[B3LYP-D4/C-PCM with no outer waters] aqueous [Sr(C5H7O2)(H2O)6]⁺, dodecahedral, singlet, ligand bound by 2 carbonyl O; ligand, in any protonation state: acetylacetonate: shortest bond length from Sr to the ligand's carbonyl O = 2.484 Å, longest bond length from Sr to the ligand's carbonyl O = 2.533 Å, shortest Sr–O(water) distance = 2.613 Å, length of the longest strontium–water bond = 2.733 Å